{"compound": "Ni3CuZn4", "space_group": "I4/mmm", "method": "r2SCAN meta-GGA", "position of the reflectivity dip [nm]": 420, "reflectivity at the bottom of the spectral dip [%]": 36}